| crystal | system | theory | remark | share of the assigned vibration in the band [%] |
|---|---|---|---|---|
| (101) surface of α-cristobalite SiO2 with 4.9 Q³ silanols/nm² | band of the bend of OH bonded to Si (the lower in wavenumber of 2 such; one mode per cell) at the reacting site before the step O-H* + Hf(OMe)4 → O-Hf(OMe)3* + MeOH, in-plane cell area of 1.6 nm² | r²SCAN+rVV10 | - | 78 |
| β-Si3N4(0001) with 6.0 NH2 and 6.0 NH per nm² | band of the rock of NH2 bonded to Si (one mode per cell) at the reacting site after the step N-HfCl3* + NH3 → N-HfCl2(NH2)* + HCl (earlier: HfCl4 binds at N-H and loses Cl as HCl), 1.5 nm² cell | r²SCAN+rVV10 | the product may have lower forms; less sure, as it couples to atoms that were held | 61 |